H-covered 2×2 GaP(001) surface, neutral B atom on Ga's site, 1 H/dimer, cell area 1.18 nm²; r2SCAN+rVV10 (remark: this method missed its lab check); segregation energy from the tenth atomic layer to the second atomic layer (negative if favourable) -0.12 eV; segregation energy from the tenth atomic layer to the fourth atomic layer (negative if favourable) -0.47 eV; segregation energy from the tenth atomic layer to the sixth atomic layer (negative if favourable) -0.01 eV; segregation energy from the tenth atomic layer to the eighth atomic layer (negative if favourable) -0.12 eV